DFT results

compound & symmetry & case & method & remark & result \\
\hline
Sc$_{2}$GeS$_{4}$ & R$\bar{3}$m & - & LDA (VWN) & - & calculated band gap 0.00 eV \\
Mg$_{2}$NiCu & Fm$\bar{3}$m & - & HSE06 & - & formation energy -0.12 eV per atom \\
Ti$_{2}$GeSi & Amm2 & - & PET-OMat-S (machine-learned potential) & - & volume 17.6 Å³ per atom \\
NbCu$_{3}$ & I4/mmm & - & PET-OMAD-S (machine-learned potential) & - & volume 13.0 Å³ per atom \\
2H delafossite YCuO$_{2}$ & - & - & HSE06 & - & volume 15.3 Å³ per atom \\
SnZn3TeSe3 & Pm & - & PET-MAD-S 1.6 (machine-learned potential) & - & formation energy -0.59 eV per atom \\
ScSbSe & P4/nmm & +4.5% uniaxial strain along [001] & r2SCAN & - & volume 25.2 Å³ per atom \\
Co$_{7}$Cu & Fm$\bar{3}$m & - & PBEsol & - & magnetic moment 1.38 μB per atom \\
SrCu$_{2}$SiS$_{4}$ & I$\bar{4}$2m & - & PBEsol & doubtful & electron effective mass 0.50 electron masses \\
Hf$_{2}$TaCN & R3m & in the unit cell of Hf$_{2}$ZrCN & HSE06 & - & density of states within about 0.2 eV of the Fermi level 0.185 states/eV per atom \\
Sb$_{3}$O$_{4}$Br & P4/mmm & - & evGW0@r2SCAN & - & calculated smallest direct gap 2.243 eV; median energy of the optical transitions 6.352 eV \\
Mg$_{6}$CuGa & I4/mmm & - & PBEsol & - & volume 19.6 Å³ per atom \\
BaCa$_{2}$Br$_{6}$ & P$\bar{3}$1m & - & HSE06 & - & lowest optical phonon at the zone centre (negative if imaginary) 28.03 cm⁻¹ \\
Sr$_{3}$Ga$_{2}$O$_{6}$ & I4/mmm & - & PET-MAD-S 1.6+D3(BJ) (machine-learned potential) & - & elastic constant C44 63.62 GPa; Poisson's ratio (Hill average) 0.287 \\
NiAu$_{4}$Cd & P4/mmm & - & r2SCAN & - & density 15.91 g/cm³; mean distance to the nearest neighbour 2.765 Å; lattice constant a 3.032 Å; lattice constant c 10.88 Å; mean distance from the Cd site to its 12 nearest neighbours 2.953 Å \\
Cs$_{2}$O$_{8}$IBr & I$\bar{4}$m2 & under biaxial strain of +1.5% in the (001) plane & r2SCAN+D3(BJ)-ATM & - & volume 21.2 Å³ per atom \\
MgInGa$_{4}$S$_{8}$ & F$\bar{4}$3m & ε_[111] = -2%, uniaxial & r2SCAN & - & lattice constant a 10.37 Å; density 4.021 g/cm³; mean distance to the nearest neighbour 2.446 Å; shortest distance from Ga to its first shell of neighbours 2.452 Å; longest distance from Ga to its first shell of neighbours 2.527 Å; mean transverse strain 0.582 % \\
Zn$_{3}$Cu & P6$_{3}$/mmc & - & HSEsol+SOC & - & calculated band gap 0.00 eV \\
Hf2PbN & P63/mmc & - & r2SCAN+SOC & - & volume 17.2 Å³ per atom \\
HgZn$_{3}$S$_{3}$Te & R3m & ε_[1$\bar{1}$00] = +1.6%, uniaxial & PET-MAD-S 1.6+D3(BJ) (machine-learned potential) & - & lowest optical phonon at the zone centre (negative if imaginary) 16.84 cm⁻¹ \\
CaCdZn2S4 & Amm2 & -0.75% uniaxial strain along [100] & r2SCAN & without LO-TO splitting & highest zone-center phonon 325 cm⁻¹ \\
Ba$_{2}$AgCuP$_{2}$ & P$\bar{6}$m2 & - & HSE06 & - & shear modulus (Hill average) 36.14 GPa; Young's modulus (Hill average) 89.40 GPa; elastic constant C11 115.8 GPa; elastic constant C12 38.12 GPa; elastic constant C13 29.35 GPa; elastic constant C33 89.58 GPa \\
B$_{2}$Al$_{2}$NP$_{3}$ & C2 & - & vdW-DF3-opt2 & doubtful: the gap is so narrow that the bands may be inverted & electron effective mass 0.27 electron masses \\
β-HfMo$_{2}$O$_{8}$ & C2/c & under biaxial strain of -1% in the (001) plane & PBEsol & - & static dielectric constant 12.7 \\
Cd$_{4}$SSe$_{3}$ & Cm & - & PBEsol & - & volume 27.2 Å³ per atom \\
YRhNi$_{2}$ & C2/m & - & HSE06 & doubtful: it relaxed to a cell whose proportions differ from the given one's by over 8% & volume 15.5 Å³ per atom \\
Ba$_{4}$N$_{2}$ClI & R$\bar{3}$m & - & PET-OMat-S (machine-learned potential) & - & formation energy -1.25 eV per atom \\
POBr & P4/nmm & - & HSE06+D3(BJ) & - & electron effective mass 0.20 electron masses \\
HgZn$_{2}$S$_{3}$ & P6$_{3}$mc & - & LDA & - & electron effective mass 0.10 electron masses \\
SnGeO$_{4}$ & I$\bar{4}$m2 & under biaxial strain of -1.6% in the (001) plane & HSE06 & - & calculated band gap 3.23 eV \\
RaSrBr$_{4}$ & R$\bar{3}$m & (0001)-plane biaxial strain: +3%, cell clamped out of plane & LDA+SOC & - & calculated smallest direct gap 3.671 eV \\
Ba$_{2}$Ag$_{5}$SbSe$_{5}$S & Cm & - & SevenNet-0 (machine-learned potential) & - & formation energy -0.71 eV per atom \\